Crystal & Symmetry & System & Functional & Remark & Ionisation energy [eV] & experiment \\
\hline
LiCrBr₄ (lithium chromium bromide) & P2/m & 2D sheet, 3 layers & rVV10 & - & 6.35 & - \\
Ba2SeTe & Pmmn & (001) surface, 9.6 Å film & TASK & - & 4.15 & - \\
RbMgMnCl₆ (rubidium magnesium manganese chloride) & C2 & (100)-oriented surface, 13.0 Å film & PBEsol & - & 6.51 & - \\
Li₂S (lithium sulfide) & Pnma & (010)-oriented surface, 7.5 Å film & HISS & - & 5.72 & - \\
Ca₂AlTaO₆ (calcium aluminum tantalum oxide) & P2₁/c & (010)-oriented surface, 10.8 Å film & r2SCAN+rVV10 & - & 6.17 & - \\
Ag1 Br1 H3 N1 (010) surface & P2₁/m & 5.9 Å film & r2SCAN+D3(BJ)-ATM & - & 5.36 & - \\
galena (PbS) & Fm-3m & (110) surface, 10.4 Å film & r²SCAN & - & 4.44 & PbS (Fm-3m): ionisation energy 5 eV (photoemission threshold) \\
ordered In₀.₆Al₀.₄P₀.₄As₀.₆ (100) surface & Imm2 & 8.2 Å film & PBEsol & - & 5.16 & - \\
Na3Ca2BiO6 & Fddd & (001) surface, 5.0 Å film & r²SCAN & - & 4.02 & - \\
Te2As2S & - & sheet & PBEsol & doubtful: the k-points may have missed a band edge, or a crossing of bands & 5.34 & - \\
TiSn₂S₆ (titanium tin sulfide) & - & vanadium dopant on a tin site in a sheet, 12.5% V & HSE06 & - & 7.28 & - \\
ordered Hf₀.₅Ti₀.₅S₂ & - & 2D sheet & r2SCAN+D3(BJ)-ATM & - & 6.41 & - \\
PbO (lead oxide) & P6₃mc & 2D sheet, 1 layer & r²SCAN & - & 4.84 & - \\
InGa4As3Sb2 & R3m & (11-20) surface, 8.4 Å film & SG4 & - & 4.66 & - \\
N2 S1 Ti2 (010) surface & Cmc2₁ & 8.9 Å film & PBEsol & - & 5.36 & - \\
NiGeO3 & R-3 & (0001) surface, 18.2 Å film & N12 & - & 5.18 & - \\